Computed values

Task: estimate the PET-MAD-S 1.6 (machine-learned potential) result for a neutral Ga monovacancy (VGa) (site 6 of 8) in triclinic ordered GaAs<sub>0.375</sub>Sb<sub>0.625</sub> (#1) (32-atom supercell, referenced to the pure elements).
Answer: E<sub>form</sub> 2.68 eV

Q: What does HSE06 give for the neutral N self-interstitial (N<sub>i</sub>) in rhombohedral Hf<sub>2</sub>InN (#160) (28-atom supercell, referenced to the pure elements) (remark: doubtful: it includes the strain energy of another functional's geometry)?
A: The E<sub>form</sub> is 0.49 eV.

Q: What does r2SCAN+SOC give for a neutral Ge monovacancy (VGe) in orthorhombic ordered Sn<sub>0.125</sub>Ge<sub>0.125</sub>Si<sub>0.75</sub> (#38) (64-atom supercell, referenced to the pure elements) (remark: doubtful: it includes the strain energy of another functional's geometry)?
A: The E<sub>form</sub> is 3.55 eV.

Q: What does PET-OMat-S (machine-learned potential) give for a neutral Ag monovacancy (VAg) in rhombohedral Pt<sub>4</sub>Ag (#166) (35-site supercell, μ_Ag at the Ag-rich limit)?
A: The E<sub>form</sub> is 0.93 eV.

Q: What does PBEsol give for a neutral Pt-on-Zn antisite defect (PtZn) (9-fold site) in hexagonal Pt<sub>2</sub>Zn<sub>3</sub>Sn<sub>2</sub> (#194) (42-atom supercell, referenced to the pure elements)?
A: The E<sub>form</sub> is 0.40 eV.

Task: estimate the PBEsol result for a neutral As monovacancy (VAs) in monoclinic Sc<sub>3</sub>AsTe<sub>3</sub> (#11) (28-atom supercell, referenced to the pure elements).
Answer: E<sub>form</sub> 3.59 eV

Q: What does PBEsol give for a neutral Rh-on-Y antisite defect (RhY) (9-fold site) in orthorhombic Y<sub>5</sub>Rh<sub>2</sub>Pd (#69) (32-atom supercell, referenced to the pure elements)?
A: The E<sub>form</sub> is 0.72 eV.

Q: What does BEEF-vdW give for a neutral La monovacancy (VLa) (site 2 of 2) in orthorhombic La<sub>3</sub>TiAl<sub>2</sub>O<sub>9</sub> (#65) (30-atom supercell, referenced to the pure elements) (remark: doubtful: it includes the strain energy of another functional's geometry)?
A: The E<sub>form</sub> is 5.37 eV.

Q: What does r²SCAN give for a neutral Cu-on-Sb antisite defect (CuSb) in cubic cuprous hexafluoroantimonate (#225) (32-atom supercell, referenced to the pure elements) (remark: doubtful)?
A: The E<sub>form</sub> is 3.08 eV.

Q: What does HSE06 give for a neutral Sn monovacancy (VSn) (4-fold site) in rhombohedral Sn<sub>2</sub>Ge<sub>3</sub>SiN<sub>8</sub> (#160) (28-atom supercell, referenced to the pure elements) (remark: doubtful: it includes the strain energy of another functional's geometry)?
A: The E<sub>form</sub> is 8.36 eV.

Q: What does r2SCAN+SOC give for a neutral Nb interstitial in Nb2VWC3 (R3m) (28-atom cell, from the pure elements) (remark: doubtful: it includes the strain energy of another functional's geometry)?
A: The E<sub>form</sub> is 4.21 eV.

Q: What does PBEsol give for a neutral O monovacancy (VO) in rhombohedral monostrontium ruthenate (#167) (30-atom supercell, referenced to the pure elements) (remark: doubtful)?
A: The E<sub>form</sub> is 3.60 eV.

Q: What does HSE06 give for a neutral Nb monovacancy (VNb) (site 2 of 5) in tetragonal Nb<sub>14</sub>WMn (#123) (32-atom supercell, referenced to the pure elements) (remark: doubtful: it includes the strain energy of another functional's geometry)?
A: The E<sub>form</sub> is 2.29 eV.

Task: estimate the revTPSS result for a neutral H interstitial (H<sub>i</sub>) in monoclinic InGa<sub>5</sub>Al<sub>2</sub>P<sub>8</sub> (#6) (32-atom supercell, referenced to the pure elements) (remark: doubtful: it includes the strain energy of another functional's geometry).
Answer: E<sub>form</sub> 2.04 eV

Q: What does LDA give for a neutral Ge vacancy (next to 1 Si and 3 Sn) in Si3Ge2Sn (Pm) (24-atom cell, from the pure elements) (remark: doubtful: it includes the strain energy of another functional's geometry)?
A: The E<sub>form</sub> is 1.39 eV.

Task: estimate the r²SCAN result for a neutral Sr vacancy in Sr2Zr2Sb2OF2 (I4/mmm) (36-atom cell, from the pure elements).
Answer: E<sub>form</sub> 3.93 eV